Computed values

| formula | system | theory | remark | result |
|---|---|---|---|---|
| two-atom system of uncharged Cl and Tl in free space | lowest electronic state found, relative to the separate atoms | scalar-relativistic ωB97M-V | not checked against measurements | interaction energy at a separation of 0.3 Å 8035.5 eV; interaction energy at a separation of 0.35 Å 5424.2 eV; interaction energy at a separation of 0.4 Å 3772.6 eV; interaction energy at a separation of 0.45 Å 2683.5 eV; interaction energy at a separation of 0.5 Å 1956.1 eV; interaction energy at a separation of 0.6 Å 1110.7 eV |
| two-atom system of uncharged Si and Ir in free space | lowest electronic state found, relative to the separate atoms | scalar-relativistic r2SCAN | not checked against measurements; lacks spin-orbit coupling, which matters here | interaction energy at a separation of 0.9 Å 188.6 eV; interaction energy at a separation of 1 Å 116.7 eV; interaction energy at a separation of 1.1 Å 71.02 eV; interaction energy at a separation of 1.2 Å 42.70 eV; interaction energy at a separation of 1.3 Å 24.90 eV; interaction energy at a separation of 1.4 Å 13.48 eV |